First-principles data

* wurtzite GaN (space group P63mc), As on N's site, charge +1, spin 1/2, about C1 symmetry, nucleus: Ga with 3 N at 1.91 to 1.93 Å and 1 As at 2.31 Å, 2.31 Å from the atom with the most spin: PBEsol on HSE06 geometries (remark: the isotropic part lacks core polarization) isotropic ⁶⁹Ga hyperfine coupling a -29.4 MHz, axial ⁶⁹Ga hyperfine coupling b (A∥ = a + 2b) 10.2 MHz